Computed values

PBEsol gives zinc blende SiC a ΔE_mix vs. Fd-3m C and Fd-3m Si of -273.5 meV/atom.